{"formula": "SnRuS", "sg": "P21/c", "xc": "PBE", "heat of formation [eV atom⁻¹]": -0.30}
{"formula": "CdY2S4 thiospinel", "xc": "HSE06", "calculated Eg^dir [eV]": 2.10}
{"formula": "rhombohedral V2CN", "sg": "R3m", "xc": "r2SCAN", "net magnetic moment μ [Bohr magnetons per atom]": 0.00}
{"formula": "monoclinic CsAs4O6F", "sg": "Pm", "xc": "rev-vdW-DF2", "crystallographic density Dx [g/cm3]": 3.80, "E_hull (compound itself excluded from the hull) [meV per atom]": 92}
{"formula": "LuSi2", "sg": "I41/amd", "xc": "PBE", "net magnetic moment μ [Bohr magnetons per atom]": 0.00}
{"formula": "orthorhombic K-Ag-Bi compound K2AgBi", "sg": "Cmcm", "xc": "r²SCAN+rVV10", "crystallographic density Dx [g/cm3]": 4.72, "cohesive energy (E_coh) [eV atom⁻¹]": 2.29}
{"formula": "CoCl", "sg": "P63/mmc", "xc": "r²SCAN+rVV10", "net magnetic moment μ [Bohr magnetons per atom]": 0.00}
{"formula": "rhombohedral lead chloroplatinate (PbPtCl6)", "sg": "R-3m", "xc": "r²SCAN+rVV10", "net magnetic moment μ [Bohr magnetons per atom]": 0.00}